First-principles data

- La4Ga3Si5 (Cm, no. 8): DFT (PBEsol) B0 81 GPa
- Sc4Ag4Al3In (Imm2, no. 44): PET-OMat-S (machine-learned potential) B0 78 GPa
- Al2PSbO8 (Cmmm, no. 65): DFT-LDA B0 248 GPa
- InAl2P2As (Cm, no. 8): DFT (PBEsol) B0 75 GPa
- Ga5P3As2 (Cm, no. 8): GFN1-xTB (tight binding) B0 64 GPa
- VMoSi2 (Pmm2): DFT (PBEsol) B0 195 GPa
- GdZn2Al2 (I4/mmm, no. 139): DFT (r2SCAN) B0 88 GPa
- SrTa2Si2C (P4/mmm): SOGGA11 B0 120 GPa
- NiZnGa (Imma, no. 74): DFT (PBEsol) B0 120 GPa
- Ti3WAl2 (P-3m1, no. 164): DFT (PBEsol) B0 152 GPa
- Ti4AlO2S (P-6m2): DFT (PBEsol) B0 175 GPa
- LiTa3O8 (Cm, no. 8): SevenNet-0 (machine-learned potential) B0 109 GPa